DFT results

When the (116) Sr₂Pd₃P₃ surface in Immm (outermost layer 2 P, subsurface Pd) is calculated with r2SCAN, the E_vac − E_F is 3.53 eV.

When the (011) Co₄Al₃Ge surface in Pmmm (outermost layer CoAl, subsurface CoGe) is calculated with r2SCAN, the E_vac − E_F is 4.15 eV.

We ran r2SCAN on the (011) surface of TiMoN2 in Pmmn (ending in Ti over 2 N) and found that its E_vac − E_F is 3.17 eV.

We ran r2SCAN on the (100) surface of HfPd in Pm-3m (ending in Hf over Pd) and found that its E_vac − E_F is 4.21 eV.

We ran r2SCAN on the (314̄2) CoSc₇Cl₁₂ surface in R3̄ (outermost layer Sc, subsurface CoSc₅Cl₁₂) and found that its E_vac − E_F is 3.33 eV.

When the (103) surface of ZrTiAs in I4/mmm (ending in Ti over As) is calculated with r2SCAN, the E_vac − E_F is 3.70 eV.

When the (110) Zr₈O₃N surface in C2/m (outermost layer 2 Zr, subsurface 2 Zr and ON) is calculated with r2SCAN, the E_vac − E_F is 4.15 eV.

When the (101̄1) Ba₆Ga₅N surface in R3̄c (outermost layer Ba (out of Ba₂Ga), subsurface Ba and N) is calculated with r2SCAN, the E_vac − E_F is 2.39 eV.

When the (100) HoH₂ surface in Fm3̄m (outermost layer a half-occupied layer of Ho, subsurface 2 H) is calculated with r2SCAN, the E_vac − E_F is 2.82 eV.

When the (011̄2) Sr₁₄Al₈Ge₃ surface in R3̄ (outermost layer Al, subsurface Sr) is calculated with r2SCAN, the E_vac − E_F is 2.41 eV.

When the (101) surface of Mn3Co in I4/mmm (ending in Mn over Mn and Co) is calculated with r2SCAN, the E_vac − E_F is 3.90 eV.

When the (103) ThCr2Si2-type ScCo₂Si₂ surface (outermost layer Co, subsurface Si) is calculated with r2SCAN, the E_vac − E_F is 4.46 eV.

We ran r2SCAN on the (101) surface of Sr2IrN2 in I4/mmm (ending in Sr over N) and found that its E_vac − E_F is 1.86 eV.

We ran r2SCAN on the (10-11) surface of RuNb3S6 in P6322 (ending in S over S, Nb, S, S, Nb, S, S, Nb, S and Ru) and found that its E_vac − E_F is 5.03 eV.

We ran r2SCAN on the (110) surface of Heusler Co2MnGa in Fm-3m (ending in Co2MnGa over Co2MnGa) and found that its E_vac − E_F is 4.71 eV.

When the (111) B2 FeCo surface (outermost layer Co, subsurface Fe) is calculated with r2SCAN, the E_vac − E_F is 4.23 eV.

We ran r2SCAN on the (101) Sr₃La₂N₄ surface in C2/m (outermost layer 2 N (out of SrLaN₂), subsurface Sr, SrLaN (out of SrLaN₂) and SrLaN₂) and found that its E_vac − E_F is 2.40 eV.

We ran r²SCAN+rVV10 on the (101) surface of Cu2SnTe3 in Imm2 (ending in 2 Te over Te) and found that its E_vac − E_F is 5.50 eV.

When the (110) BaPd₂Si₂ surface in Cmcm (outermost layer 2 Si, subsurface BaPd₂) is calculated with r2SCAN, the E_vac − E_F is 4.27 eV.

When the (100) Pt₁₂Si₅ surface in I4/m (outermost layer Pt, subsurface Si) is calculated with r2SCAN, the E_vac − E_F is 5.26 eV.

When the (100) Dy₂RuB₆ surface in Pbam (outermost layer B, subsurface B (out of DyB) and B) is calculated with r2SCAN, the E_vac − E_F is 4.74 eV.

We ran r²SCAN+rVV10 on the (010) Sr₂In₃Bi₃ surface in Pmmm (outermost layer InBi (out of In₃Bi), subsurface Sr₂Bi₂) and found that its E_vac − E_F is 4.13 eV.

When the (110) Mo₅Ge₃ surface in I4/mcm (outermost layer 2 Ge, subsurface 2 Mo) is calculated with r2SCAN, the E_vac − E_F is 4.76 eV.

When the (001) surface of LaRhIn5 in P4/mmm (ending in 2 In over Rh) is calculated with r2SCAN, the E_vac − E_F is 4.04 eV.

We ran r2SCAN on the (101) surface of LaCr4Al8 in I4/mmm (ending in half a plane of Al over Al and Cr2Al2) and found that its E_vac − E_F is 4.38 eV.

When the (101) NbGa₂Al surface in I4̄m2 (outermost layer a half-occupied layer of Ga, subsurface Al) is calculated with r2SCAN, the E_vac − E_F is 4.46 eV.

We ran r2SCAN on the (110) Co₃GaAl₂ surface in P4/mmm (outermost layer Co₃GaAl₂, subsurface Co₃GaAl₂) and found that its E_vac − E_F is 4.69 eV.

We ran r2SCAN on the (101) Nb₅MoSn₂ surface in P4̄m2 (outermost layer 2 Sn, subsurface NbMo) and found that its E_vac − E_F is 4.55 eV.

We ran r2SCAN on the (101) TiAl3-type HfGa₃ surface (outermost layer Ga, subsurface Hf) and found that its E_vac − E_F is 4.45 eV.

When the (100) surface of CrB4 in Pnnm (ending in B over B and B) is calculated with r2SCAN, the E_vac − E_F is 4.43 eV.

When the (100) surface of ScZn12 in I4/mmm (ending in half a plane of Zn over ScZn4) is calculated with r2SCAN, the E_vac − E_F is 4.38 eV.

We ran r2SCAN on the (110) Mg₆Pd surface in Cmcm (outermost layer Mg, subsurface 2 Mg) and found that its E_vac − E_F is 3.64 eV.